Calculated properties

Crystal, Space group, Theory, Energy of formation [eV/atom]
Cu1 H4 Li2, I4/mmm, r2SCAN, -0.15